Calculated properties

DFT (PBEsol) run on Ti2TaMo6 intermetallic (space group C2/m, no. 12), (001) face, 8.2 Å film finished: N(E) within ~0.2 eV of E_F = 1.037 states/eV per atom
rVV10 run on WV3SeTe7 (space group R3m, no. 160), neutral vacancy on the vanadium sublattice (site 2 of 3), 36-atom cell, from the pure elements (remark: doubtful: the cells may differ in a second way, such as a distortion that only some of them made, so their differences needn't come from the stated change) finished: formation energy = 1.82 eV
DFT-LDA run on silver vanadium fluoride (Ag3VF8) (space group C222, no. 21), neutral F interstitial, 36-atom cell finished: N(E) within ~0.4 eV of E_F = 0.398 states/eV per atom
PET-OMat-S (machine-learned potential) run on Y5NiAu4 intermetallic (space group P4/mmm, no. 123), (101) face, 13.8 Å film finished: specific surface energy = 1.00 J m⁻²
PBEsol+DMFT run on Mg6RhAg2 intermetallic (space group P-3m1, no. 164), (0001) face, 8.7 Å film finished: maximum PM-phase persistent d-shell moment = 0.045 Bohr magnetons, max. d-shell μ_inst = 0.871 Bohr magnetons, mass enhancement m*/m = 1.018
SevenNet-l3i5 (machine-learned potential) run on lutetium cobalt germanide (LuCo2Ge2) (space group I4/mmm, no. 139), Ga atom occupying a Ge lattice site, 1 in 10 finished: substitution energy = 0.46 eV
optPBE-vdW run on double perovskite Bi2MnNiO6 (space group P2_1/c, no. 14) finished: calculated largest spacing between adjacent energy levels near the Fermi level = 0.470 eV, calculated energy gap between occupied and unoccupied states = 0.470 eV
rVV10 run on lead cadmium sulfide (Pb3CdS4) (space group Imm2, no. 44), Ag atom occupying a Pb lattice site (5-fold site), 1 in 9 finished: calculated largest spacing between adjacent energy levels near the Fermi level = 0.878 eV, calculated energy gap between occupied and unoccupied states = 0.000 eV
SevenNet-0 (machine-learned potential) run on CrMn2Ga (space group P4/mmm) (remark: doubtful: it relaxed to a cell whose proportions differ from the given one's by over 8%) finished: C44 = 85.82 GPa, Poisson's ratio from the Hill-averaged bulk and shear moduli = 0.374, longitudinal acoustic velocity (polycrystalline average) = 6.280 km/s, transverse sound velocity v_t of the polycrystalline aggregate = 2.814 km/s, Debye characteristic temperature from elastic data = 409.6 K
DFT-LDA run on cesium carbide (CsC) (space group Pnma, no. 62), (010) face, 9.8 Å film (remark: doubtful: it includes the strain energy of another functional's geometry) finished: specific surface energy = 0.30 J m⁻²
DFT (PBEsol) run on LaCo2Ga5 intermetallic (space group Immm, no. 71) finished: formation enthalpy = -0.49 eV per atom
HISS run on tantalum tungsten vanadium carbide (Ta2W2VC5) (space group I4/mmm, no. 139) finished: calculated bandgap energy = 0.00 eV